Computed values

Crystal & Method & Remark & n-type SBH [eV] & p-type SBH [eV] \\
\hline
AlGaN2 (10-10)/RuO2 interface & r²SCAN with HSE06 band edges & this method failed its lab check & 2.41 & 1.77 \\
GaN (0001)/ScNi2Ga interface & r²SCAN with HSE06 band edges & this method failed its lab check & 0.71 & 2.44 \\
GaAs (110)/PtAl2 interface & r²SCAN with HSE06 band edges & this method failed its lab check & 0.60 & 0.63 \\